{"formula": "pyrochlore-type In2Si2O7", "case": "on the lattice of In2Ge2O7", "xc": "DFT-PBE", "remark": "doubtful", "harmonic mean of the directional hole effective masses [mₑ]": 1.838}
{"formula": "BaPbZr2O6", "sg": "Amm2", "xc": "PBEsol+U", "remark": "doubtful", "harmonic mean of the directional hole effective masses [mₑ]": 1.624}
{"formula": "Ta2O5", "sg": "Cm", "case": "+2.25% shear strain between [001] and [010]", "xc": "DFT (LDA)", "harmonic mean of the directional hole effective masses [mₑ]": 2.237, "strain energy [meV atom⁻¹]": 1.312, "shear stress [GPa]": 1.496}
{"formula": "cubic perovskite YAlO3", "xc": "optB88-vdW", "harmonic mean of the directional hole effective masses [mₑ]": 0.754, "polycrystalline shear modulus in the Voigt-Reuss-Hill approximation [GPa]": 146.2, "VRH-averaged elastic modulus E [GPa]": 356.7, "elastic stiffness c11 [GPa]": 390.9, "elastic stiffness c12 [GPa]": 122.6}